GW (G0W0 from r²SCAN) gives Cs2Bi2O5 (P1) a calculated band gap of 2.87 eV. PBEsol gives MnRh2Si (I4/mmm) a calculated band gap of 0.00 eV. HSE06 gives the (100) facet of CaMgSb2 (Pmmn) (t_film = 8.7 Å) a calculated band gap of 0.44 eV. r²SCAN+D3(BJ) gives Hf3VTe8 (R-3m) a calculated band gap of 0.00 eV. HSE06 predicts that Sn14SiC (I-42m) has a calculated band gap of 0.00 eV. PBEsol+DMFT gives the (100) surface of InMnF3 (Ama2) (8.1 Å film) (remark: not the ground state) a calculated band gap of 3.72 eV. HSE03 predicts that CrTiHfN3 (P3m1) (remark: not the ground state) has a calculated band gap of 0.00 eV. r²SCAN+SOC predicts that TiVMo2N4 (P-6m2) has a calculated band gap of 0.00 eV.